Computed values

PdNi3 intermetallic (space group P21/m, No. 11) by PBEsol -> atomic volume 11.5 Å3/atom